DFT results

r2SCAN meta-GGA gives a neutral Ag vacancy defect in silver orthophosphate (Ag3PO4) [P-43n, cubic] (Ag-rich) a ΔEf of 0.60 eV.
r²SCAN+U+rVV10 gives Fe(SO4)2 [C2/m, monoclinic] a net magnetic moment of the monolayer of 6 μB per formula unit, a vertical distance between the top and bottom atoms of a layer of 5.68 angstrom, a bulk interlayer spacing of 6.11 angstrom and a closest interlayer contact distance of 2.72 angstrom.